DFT results

Ge7C in P-43m, nitrogen incorporated on the carbon sublattice, 1-in-4 replacement by MACE-MPA-0 (machine-learned potential) -> ΔE_sub -0.55 eV
In2SeS in P6_3mc, isolated sheet, 2 layers thick by PBE+D3(BJ) -> cleavage energy Ecl 0.30 J/m2
SnRbCsBr6 in F-43m, (110) slab, 7.9 Å thick film by MACE-MPA-0 (machine-learned potential) -> surface formation energy 0.06 J/m2
ZnSiN2 in R3m by DFT-LDA -> C13 106.9 GPa, C33 403.1 GPa, C44 76.35 GPa